* orthorhombic CaCd [Pnma, orthorhombic]: DFT (LDA) density of states within about 0.2 eV of the Fermi level 0.800 states/eV per atom, shear modulus (Hill average) 14.38 GPa, Young's modulus (Hill average) 38.07 GPa, Poisson's ratio (Hill average) 0.324, longitudinal speed of sound in a polycrystal 3.458 km/s, transverse speed of sound in a polycrystal 1.766 km/s
* HfSn2Te6 [C2/m]: r2SCAN+rVV10 (remark: doubtful) density of states within about 0.2 eV of the Fermi level 0.420 states/eV per atom
* hexagonal ZrAgGa [P63/mmc, hexagonal]: DFT (PBEsol) density of states within about 0.2 eV of the Fermi level 0.742 states/eV per atom, shear modulus (Hill average) 58.18 GPa, Young's modulus (Hill average) 150.5 GPa, elastic constant C11 231.6 GPa, elastic constant C12 85.95 GPa, elastic constant C13 87.50 GPa
* tetragonal Nb3Si2 [P4/mbm, tetragonal]: DFT (r2SCAN) density of states within about 0.2 eV of the Fermi level 0.640 states/eV per atom, shear modulus (Hill average) 122.7 GPa, Young's modulus (Hill average) 306.4 GPa, elastic constant C11 370.1 GPa, elastic constant C12 137.9 GPa, elastic constant C13 126.9 GPa
* PtCoO2 delafossite, +3% uniaxial strain along [0001], other dimensions held: DFT (r2SCAN) density of states within about 0.2 eV of the Fermi level 0.213 states/eV per atom, mean Fermi velocity 5.110 10⁵ m/s, energy relative to the unstrained cell 18.68 meV/atom, uniaxial stress, positive in tension 18.87 GPa
* B20 CrGe [P213], +1.5% uniaxial strain along [111], other dimensions held: hybrid DFT (HSE06) density of states within about 0.2 eV of the Fermi level 0.239 states/eV per atom, spin polarisation near the Fermi level -56.92 %, largest spin moment on one atom 3.193 μB, energy relative to the unstrained cell 48.34 meV/atom, uniaxial stress, positive in tension -9.741 GPa
* SnPbAs2 [R3m], +3.6% shear strain between [11-20] and [1-100]: DFT (LDA) density of states within about 0.2 eV of the Fermi level 0.484 states/eV per atom, mean Fermi velocity 7.581 10⁵ m/s
* tetragonal Sn4HgSe5 [I4/m, tetragonal]: MS0 density of states within about 0.2 eV of the Fermi level 0.294 states/eV per atom
* rhombohedral SnAl2C [R-3m, rhombohedral]: HISS density of states within about 0.2 eV of the Fermi level 0.227 states/eV per atom, mean Fermi velocity 10.89 10⁵ m/s
* orthorhombic elemental bromine [Immm, orthorhombic]: DFT (LDA) density of states within about 0.2 eV of the Fermi level 0.463 states/eV per atom, mean Fermi velocity 10.31 10⁵ m/s
* tetragonal PtCo3Al4 [P4/mmm, tetragonal], +1.5% uniaxial strain along [110]: DFT (PBEsol) density of states within about 0.2 eV of the Fermi level 0.385 states/eV per atom, energy relative to the unstrained cell 2.201 meV/atom, uniaxial stress, positive in tension 3.766 GPa
* monoclinic FePd4Ni4 [C2/m, monoclinic], -1% biaxial strain in the (100) plane: DFT (r2SCAN) density of states within about 0.2 eV of the Fermi level 0.880 states/eV per atom, spin polarisation near the Fermi level -74.47 %, largest spin moment on one atom 3.442 μB, energy relative to the unstrained cell 2.668 meV/atom, mean in-plane stress, positive in tension -3.408 GPa
* monoclinic Ca2RuRhO6 [C2/m, monoclinic]: r2SCAN+rVV10 density of states within about 0.2 eV of the Fermi level 0.636 states/eV per atom
* rhombohedral AgRhSe2 [R-3m, rhombohedral]: WC density of states within about 0.2 eV of the Fermi level 0.393 states/eV per atom, mean Fermi velocity 2.647 10⁵ m/s
* tetragonal NbAl4 [I4/m, tetragonal]: optB88-vdW density of states within about 0.2 eV of the Fermi level 0.554 states/eV per atom
* cubic elemental tantalum [Fd-3m, cubic]: BEEF-vdW density of states within about 0.2 eV of the Fermi level 1.171 states/eV per atom
* orthorhombic FeCo4Ga3 [Pmmm, orthorhombic]: DFT (PBEsol) density of states within about 0.2 eV of the Fermi level 0.501 states/eV per atom, spin polarisation near the Fermi level 31.25 %, largest spin moment on one atom 2.752 μB
* tetragonal Sc4ZrAg [P4/mmm, tetragonal], +0.8% biaxial strain in the (001) plane: hybrid DFT (HSE06) density of states within about 0.2 eV of the Fermi level 0.829 states/eV per atom, energy relative to the unstrained cell 1.124 meV/atom, mean in-plane stress, positive in tension 0.887 GPa
* trigonal ZrTa2SiC4 [P3m1, trigonal]: PBEsol+SOC density of states within about 0.2 eV of the Fermi level 0.581 states/eV per atom
* monoclinic TiCrP8 [C2, monoclinic]: vdW-DF2 density of states within about 0.2 eV of the Fermi level 0.389 states/eV per atom, spin polarisation near the Fermi level -48.97 %, largest spin moment on one atom 0.992 μB
* tetragonal Nb2MnFeIr2Al2 [P-4m2, tetragonal], +0.75% biaxial strain in the (001) plane: DFT (r2SCAN) density of states within about 0.2 eV of the Fermi level 0.742 states/eV per atom, spin polarisation near the Fermi level 12.33 %, largest spin moment on one atom 3.631 μB, energy relative to the unstrained cell 0.240 meV/atom, mean in-plane stress, positive in tension -0.619 GPa
* NbMnRuGa [F-43m], -4.5% biaxial strain in the (001) plane: LDA (VWN) density of states within about 0.2 eV of the Fermi level 0.942 states/eV per atom, mean Fermi velocity 2.332 10⁵ m/s, spin polarisation near the Fermi level -47.78 %, largest spin moment on one atom 0.589 μB
* tetragonal La2Ru3CoGa4 [P-4m2, tetragonal]: HSE12s density of states within about 0.2 eV of the Fermi level 0.390 states/eV per atom
* tetragonal Ca5Ga4Ge [P4/mmm, tetragonal], on the lattice of Ca5Ga4Sn: DFT (LDA) density of states within about 0.2 eV of the Fermi level 0.447 states/eV per atom